Computed values

Formula & Space group & System & Theory & Result \\
\hline
Cs2SiF6 & Fm-3m & +2% uniaxial strain along [111] & HSE06 & calculated band gap 9.4 eV \\
Bi3AsSeTe5 & Cm & - & GFN1-xTB (tight binding) & volume 28 Å³ per atom \\
tetragonal CoCuAl₂ & No. 123 & - & PET-OMat-S (machine-learned potential) & bulk modulus B_0 140 GPa \\
SrC₂-II & - & -3% uniaxial strain along [001] & GW (G0W0 from PBE) & calculated band gap 4.2 eV \\